First-principles data

* KCl(100)/CaTe(100) stack: r²SCAN+rVV10 W_sep 0.548 J/m², minimum interfacial distance 3.01 Å, interface dipole potential step ΔV -1.79 eV